DFT results

crystal, symmetry, system, theory, remark, maximum zone-center phonon frequency (no LO-TO splitting) [cm^-1], observed
ScNi4Au intermetallic, F-43m, -, HSE, without LO-TO splitting, 357, -
Cu3PS4, Pmn2_1, biaxially strained by -1% in the (010) plane, r²SCAN, without LO-TO splitting, 504, "unstrained Cu3PS4 (Pmn21): highest zone-centre phonon 539 cm⁻¹ (298 K, A' mode, IR and Raman)"
TaRuCo intermetallic, P6_3/mmc, -, HSE, without LO-TO splitting, 285, -
potassium lanthanum tin oxide KLaSn2O6, C2/m, fixed KLaTi2O6 cell, GGA-PBEsol, without LO-TO splitting, 821, -
AgPdGa intermetallic, P-6m2, -, GGA-PBEsol, without LO-TO splitting, 220, -
Cs6OPo2, P-3m1, -, r²SCAN, without LO-TO splitting, 213, -
Sc3BiSeTe5, Cm, +2% biaxial strain in the (100) plane, r2SCAN+rVV10, without LO-TO splitting, 250, -
cesium sodium magnesium phosphide CsNaMg2P2, P4mm, -, PET-OMat-S (machine-learned potential), without LO-TO splitting, 337, -